* Ti₇IrSi₈ (Pm): LDA (remark: doubtful: it includes the strain energy of another functional's geometry) formation energy from the elements -0.78 eV/atom